1. C14 ZrMn2 [P63/mmc], no spin: DFT (LDA) (remark: doubtful: it includes the strain energy of another functional's geometry) energy relative to the FM-initialized state -3.96 meV per Mn atom